Calculated properties

formula; system; theory; remark; shortest O-Mo bond distance [Å]; O-Mo bond length (max) [Å]; O–Mo bond length to the adsorbate [Å]
Mo(110)-(2×1)-O (θ = 1/2, 3-fold hollow sites); "surface O atom (bonded to 3 Mo, and to Mo of the adsorbate; 0.1 Å above the adsorbate-free surface's top heavy atom) beside the adsorbed product of the step MoO2Cl2 → MoO2Cl* + Cl*, coverage = 0.89/nm2"; r2SCAN+rVV10; the product may have lower forms; 2.05; 2.18; 2.05